{"compound": "olivine-type HoLiSiO4", "method": "r2SCAN+rVV10", "shear modulus μ [GPa]": 51, "Young's modulus E [GPa]": 129}
{"compound": "Ir3FeGd2Si4", "space_group": "P-4m2", "method": "r2SCAN", "crystal density [g/cc]": 10.84, "energy above the convex hull of competing phases [meV/atom]": 7, "atomisation energy per atom [eV per atom]": 6.27, "DOS at EF [per eV per atom]": 0.29}
{"compound": "FeSnF6", "space_group": "P-1", "method": "r2SCAN+U", "largest local moment [μB]": 3.49, "saturation magnetization [T]": 0.00, "magnetic energy difference ΔE = E_other − EFM (lowest-energy other order) [meV per magnetic atom]": -2}
{"compound": "Sr4NaN2I3", "space_group": "P-6m2", "method": "HSE06", "theoretical energy gap [eV]": 2.62}
{"compound": "YRbS2", "space_group": "R3m", "method": "HSE06", "theoretical direct band gap [eV]": 4.13, "crystal density [g/cc]": 3.60, "energy above the convex hull of competing phases [meV/atom]": 21}
{"compound": "AgPt2Si", "space_group": "Cmcm", "method": "r2SCAN", "crystal density [g/cc]": 14.02, "energy above the convex hull of competing phases [meV/atom]": 122, "DOS at EF [per eV per atom]": 0.26}
{"compound": "Na2NpO4", "space_group": "Cmmm", "method": "r2SCAN", "shear modulus μ [GPa]": 28, "Young's modulus E [GPa]": 69}
{"compound": "IrRuYB2", "space_group": "F222", "method": "PBE", "crystal density [g/cc]": 9.21, "energy above the convex hull of competing phases [meV/atom]": -34, "atomisation energy per atom [eV per atom]": 6.83, "DOS at EF [per eV per atom]": 0.25}
{"compound": "CoThGe", "space_group": "Pnma", "method": "r2SCAN", "largest local moment [μB]": 1.20, "saturation magnetization [T]": 0.19, "magnitude of the spin polarisation of the Fermi-level density of states [%]": 19, "magnetic energy difference ΔE = E_other − EFM (lowest-energy other order) [meV per magnetic atom]": 8}
{"compound": "Cs2GeSi", "space_group": "C2/c", "method": "r2SCAN", "enthalpy of formation [eV per atom]": -0.23}
{"compound": "MnNiI2", "space_group": "R3m", "method": "r2SCAN+rVV10", "magnetic moment [μ_B/atom]": 0.00}
{"compound": "SnAgSr", "space_group": "P-6m2", "method": "r2SCAN", "shear modulus μ [GPa]": 28, "Young's modulus E [GPa]": 69}